First-principles data

HSE06 on r2SCAN geometries gives a Zn atom (bonded to 4 O; 2.81 Å from the defect) at interstitial H (charge -1; as H on metal; nearest metals Zn at 1.5 Å, Zn at 2.0 Å, Zn at 2.7 Å, Zn at 2.8 Å and Zn at 3.0 Å) in amorphous gallium zinc oxide with an atomic Ga:Zn ratio of 1:5 (remark: such values missed their lab check; a learned potential made the glass; usually not the lowest form at this charge) a quadrupole coupling C_Q of ⁶⁷Zn of -7.7 MHz.
LAK on r2SCAN geometries gives a Zn atom (bonded to 3 O; to 4 O without the defect; 3.34 Å from the defect) at an O vacancy (charge +2; the missing O was bonded to 4 Zn; nearest metals Zn at 2.0 Å, Zn at 2.4 Å, Zn at 2.8 Å, Zn at 2.8 Å and Zn at 3.1 Å) in amorphous indium zinc oxide with an atomic In:Zn ratio of 1:2 (remark: such values missed their lab check; a learned potential made the glass; includes a lasting rearrangement of the glass) a quadrupole coupling C_Q of ⁶⁷Zn of 55.6 MHz.
LAK on r2SCAN geometries predicts that a Zn atom (bonded to 4 O; 2.98 Å from the defect) at an O vacancy holding one H (charge -1; as H on metal; the missing O was bonded to 1 In, 1 Ga and 1 Zn; nearest metals Ga at 1.8 Å, Zn at 2.5 Å, In at 2.6 Å, Zn at 3.0 Å and In at 3.5 Å) in amorphous In-Ga-Zn oxide (In:Ga:Zn = 4:2:3) (remark: such values missed their lab check; a learned potential made the glass; it may ionize in a larger cell; metals trap two of the electrons, and in HSE06 such forms are almost never as stable as charge +1) has a quadrupole coupling C_Q of ⁶⁷Zn of 54.8 MHz.
HSE06 on r2SCAN geometries gives a Zn atom (bonded to 5 O; 2.90 Å from the defect) at an O vacancy (charge +2; the missing O was bonded to 4 Zn; nearest metals Zn at 1.9 Å, Zn at 2.1 Å, Zn at 2.4 Å, Zn at 2.9 Å and Zn at 2.9 Å) in amorphous indium zinc oxide with an atomic In:Zn ratio of 1:3 (remark: such values missed their lab check; a learned potential made the glass) a quadrupole coupling C_Q of ⁶⁷Zn of 12.6 MHz.